Computed values

[HSE06] low quartz (silica), osmium substitutional on silicon, charge +2, spin 1, about C2 symmetry, nucleus: Si with 4 O at 1.58 to 1.72 Å, 3.27 Å from the atom with the most spin, mean of 2 alike (remark: the ground state is unsure; the isotropic part lacks core polarization): ²⁹Si principal hyperfine coupling constant (smallest in magnitude) = -2.95 MHz, intermediate-magnitude principal value of the ²⁹Si hyperfine tensor = -3.02 MHz, ²⁹Si principal hyperfine coupling constant of largest magnitude = -5.76 MHz
[HSE06] diamond cubic silicon, tellurium–selenium defect pair (Te_{Si}–Se_{Si}), charge +1, spin 1/2, about C3v symmetry, nucleus: Si with 4 Si at 2.35 to 2.36 Å, 3.87 Å from the atom with the most spin, mean of 3 alike (remark: probably depends on the cell's size; sensitive to the k-mesh; the isotropic part lacks core polarization): ²⁹Si principal hyperfine coupling constant (smallest in magnitude) = -15.0 MHz, intermediate-magnitude principal value of the ²⁹Si hyperfine tensor = -15.1 MHz, ²⁹Si principal hyperfine coupling constant of largest magnitude = -17.1 MHz
[HSE06] 3C-silicon carbide, hydrogen–carbon defect pair (H_{i}–C_{Si}), 3C polytype, charge 0, spin 1/2, about C3v symmetry, nucleus: Si with 4 C at 1.88 to 1.90 Å, 2.63 Å from the atom with the most spin, mean of 3 alike (remark: the isotropic part lacks core polarization): ²⁹Si principal hyperfine coupling constant (smallest in magnitude) = -43.3 MHz, intermediate-magnitude principal value of the ²⁹Si hyperfine tensor = -44.6 MHz, ²⁹Si principal hyperfine coupling constant of largest magnitude = -52.8 MHz